Simulation summary

formula	space group	theory	result
Ta2Ga	P63/mmc	vdW-DF3-opt2	average volume per atom 16.6 Å^3/atom
MgCa2Se3	#164	PBEsol	Debye temperature ΘD from the average sound velocity 340.5 K
LiICl2	#166	HSE06	lowest optical phonon frequency at Γ (imaginary shown as negative) -125.2 cm^-1
GeSi5	#12	r2SCAN	mass per unit volume 2.871 g/cm3; average nearest-neighbor distance 2.361 Å; lattice constant a 16.88 Å; b 3.874 Å; lattice parameter c 7.746 Å; lattice angle β of the conventional cell 103.3 deg